Simulation summary

With HSE06 + a hydrogenic model with r2SCAN's band mass, we obtain for H(Se) in α-bismuth selenide (Wyckoff position 6c, coordinated by 3 Bi at an average distance of 2.85 Å) (remark: spin-orbit coupling matters here, and is left out; this method missed its lab check) an E(0/+) - E_VBM of 0.84 eV and an E_CBM - E(0/+) of 0.00 eV.
Calculations on Hf(Al) in GaAl₃P₄ [P-43m] (ordered phase of the alloy) with HSE06 (remark: spin-orbit coupling matters here, and is left out; less sure for a partly filled d or f shell; this method missed its lab check) yield an E(0/+) - E_VBM of 1.84 eV and an E_CBM - E(0/+) of 0.47 eV.
With DD-RSH-CAM + a hydrogenic model with r2SCAN's band mass, we obtain for La(Zn) in MgZn₃Se₄ [P-43m] (ordered phase of the alloy) (remark: less sure for a partly filled d or f shell; this method missed its lab check) an E(0/+) - E_VBM of 3.34 eV and an E_CBM - E(0/+) of 0.03 eV.
Calculations on the (Crᵢ + C(Si)) complex in silicon-I (spin state with total moment 5 μB for defect charge +1 and 4 μB for defect charge 0, metastable form of the defect at charge 0) with HISS (remark: the pair isn't bound at some charges; a lower electronic state isn't ruled out; this method missed its lab check) yield an E(0/+) - E_VBM of 1.40 eV and an E_CBM - E(0/+) of 0.03 eV.
With HSE06, we obtain for Pt(Al) in α-alumina (most stable geometry for each charge state) (remark: not checked against measurements) an E(-/0) - E_VBM of 4.79 eV, a pressure coefficient of the (0/-1) charge transition level with respect to the valence band edge of 22 meV/GPa and a ∂(E_CBM − ε(0/-1))/∂P of 30 meV/GPa.
Calculations on Pt(In) in In₃AlAs₄ [P-43m] (ordered phase of the alloy) with G0W0 from r2SCAN + r2SCAN+rVV10 relaxation energies (remark: spin-orbit coupling matters here, and is left out; less sure for a partly filled d or f shell; a charge may not be stable; not converged with the cell's size; not checked against measurements) yield an E(+/2+) - E_VBM of 0.04 eV.
With DD-PBE0 on r2SCAN geometries, we obtain for interstitial Ru in amorphous Y₂O₃ (averaged over the lowest-energy site in each cell) (remark: not checked against measurements; a learned potential made the glass; charge or spin leaves the guest in some cells; an electronic state is unsure) an E(-/0) - E_VBM of 4.98 eV.
Calculations on Bi(B) in c-boron arsenide (most stable geometry for each charge state) with HSE06 (remark: not checked against measurements) yield an E(+/2+) - E_VBM of 0.60 eV, a pressure coefficient of the (+2/+1) charge transition level with respect to the valence band edge of 1 meV/GPa and a ∂(E_CBM − ε(+2/+1))/∂P of -7 meV/GPa.
Calculations on Crᵢ in tetragonal perovskite barium titanate with DD-RSH-CAM (remark: the perfect host is probably unstable at 0 K; a lower state may be missing; less sure for a partly filled d or f shell; this method missed its lab check) yield an E(+/2+) - E_VBM of 3.71 eV and an E_CBM - E(+/2+) of 0.61 eV.
Calculations on the (V(Si) + N(C)) complex in 3C-silicon carbide (most stable geometry for each charge state) with r2SCAN (remark: the spin is unsure; one charge would lose its carrier to a band; not checked against measurements) yield an E(0/+) - E_VBM of -0.11 eV, a pressure coefficient of the (+1/0) charge transition level with respect to the valence band edge of 0 meV/GPa and a ∂(E_CBM − ε(+1/0))/∂P of -3 meV/GPa.
With DD-RSH-CAM, we obtain for Moᵢ in baddeleyite-type hafnium oxide (remark: a lower state may be missing; less sure for a partly filled d or f shell; this method missed its lab check) an E(-/0) - E_VBM of 5.98 eV and an E_CBM - E(-/0) of 0.86 eV.
Calculations on P(Si) in sinoite (disilicon dinitride oxide) (spin state with total moment 1 μB for defect charge -2 and 0 μB for defect charge -3, metastable form of the defect at charge -2) with HSE06 (remark: it has rearranged away from the named sites; one charge is never the lowest (negative U)) yield an E(3-/2-) - E_VBM of 5.59 eV and an E_CBM - E(3-/2-) of 1.01 eV.
With HSE06, we obtain for B on O's site in cubic La2O3 [Ia-3] (remark: r2SCAN misplaces the host's 4f levels; the host's gap may be too narrow) an E(2+/4+) - E_VBM of 3.43 eV and an E_CBM - E(2+/4+) of 1.52 eV.
With HSE06, we obtain for O_i defect in amorphous In-Zn oxide, cation ratio In:Zn = 2:1 (at a site where it rests at charge 0 as a peroxide ion, with O bonded to In at 2.16 Å, In at 2.36 Å, In at 2.43 Å, In at 2.57 Å, and O bonded to In at 2.20 Å, In at 2.31 Å) (remark: a learned potential made the glass; not checked against measurements, and a related check on crystals missed; one site in one model; includes a lasting rearrangement of the glass) an E(2-/0) - E_VBM of 1.29 eV.
Calculations on N(O) in HZO [Pc] (O site, 2 Hf + 1 Zr neighbours at a mean 2.11 Å, net moment 0 μB at charge +1 and 1 μB at charge 0) with HISS (remark: one charge is never the lowest (negative U); this method missed its lab check) yield an E(0/+) - E_VBM of 2.32 eV and an E_CBM - E(0/+) of 4.17 eV.
With HSE06, we obtain for K(Si) in zircon-type hafnium silicate (remark: the host's gap may be too narrow) an E(2+/3+) - E_VBM of 0.89 eV, an E_CBM - E(2+/3+) of 6.36 eV, an E(+/2+) - E_VBM of 1.35 eV, an E_CBM - E(+/2+) of 5.90 eV, an E(3-/-) - E_VBM of 3.28 eV and an E_CBM - E(3-/-) of 3.97 eV.
With r2SCAN with HSE06 band edges, we obtain for Nb(Mg) in normal spinel magnesium aluminate (remark: less sure for a partly filled d or f shell; the host's gap may be too narrow) an E(+/2+) - E_VBM of 3.89 eV, an E_CBM - E(+/2+) of 3.29 eV, an E(0/+) - E_VBM of 6.18 eV and an E_CBM - E(0/+) of 1.01 eV.
Calculations on Mn interstitial inside the layer of free-standing monolayer 2H-MoTe₂ with dielectric-dependent range-separated hybrid r2SCAN (remark: the defect holds the carrier little better than the perfect sheet does; such values missed their lab check) yield an E(2-/-) - E_VBM of 2.27 eV, an E_CBM - E(2-/-) of -0.36 eV and a CTL (-1/-2) w.r.t. vacuum of -3.13 eV.
Calculations on the (C(Si) + C(N)) complex in β-silicon nitride (most stable geometry for each charge state) with DD-r2SCAN (remark: its two charges lie on unlike sites or axes; not checked against measurements) yield an E(-/0) - E_VBM of 2.91 eV, a pressure coefficient of the (0/-1) charge transition level with respect to the valence band edge of 36 meV/GPa and a ∂(E_CBM − ε(0/-1))/∂P of -22 meV/GPa.
Calculations on Ru(Ga) in zincblende gallium arsenide (most stable geometry for each charge state) with r2SCAN yield an E(0/+) - E_VBM of 0.58 eV, a pressure coefficient of the (+1/0) charge transition level with respect to the valence band edge of -4 meV/GPa and a ∂(E_CBM − ε(+1/0))/∂P of 114 meV/GPa.
Calculations on B(Se) in GeAsSe [Pnna] with DD-RSH-CAM (remark: a charge may not be stable) yield an E(0/+) - E_VBM of 1.25 eV and an E_CBM - E(0/+) of 1.22 eV.
With r2SCAN with HSE06 band edges, we obtain for Mg(In) in bixbyite indium oxide [Ia-3] (Wyckoff 24d, CN = 6 (O), d_avg = 2.19 Å) (remark: the host's gap may be too narrow; the carriers probably lie mostly on the host's atoms; this method missed its lab check) an E(-/+) - E_VBM of 1.14 eV and an E_CBM - E(-/+) of 1.47 eV.
Calculations on Na on Al's site in wurtzite AlN [P63mc] (net spin 2 μB at charge 0 and 1 μB at charge -1, in a metastable form at charge -1) with HSE06 yield an E(-/0) - E_VBM of 1.38 eV and an E_CBM - E(-/0) of 4.21 eV.
With G0W0 from r2SCAN + r2SCAN relaxation energies, we obtain for Br(O) in hexagonal germanium dioxide (remark: an unsure finite-size correction; the carriers may be the host's own; a charge may not be stable; the host's gap may be too narrow; not converged with the cell's size; not checked against measurements) an E(+/3+) - E_VBM of 1.09 eV.